Within ωB97M-V/SMD//B3LYP-D4 with no outer waters, the monocation [Cd(CH2N5)(H2O)5]⁺ in water solution (distorted octahedral, singlet, ligand bound by 1 ring N; ligand, in any protonation state: 5-aminotetrazolate) is found to have a Wiberg bond index (WBI) for Cd–N(ligand ring) of 0.19, a Cd–Ow Wiberg bond index (min) of 0.09 and a WBI_max(Cd–OH₂) of 0.12.